The (110) face of Sr2PtH6 [Cmce] (film 7.7 angstroms in thickness) was studied in vdW-DF-cx, where its ionisation energy equals 3.86 eV.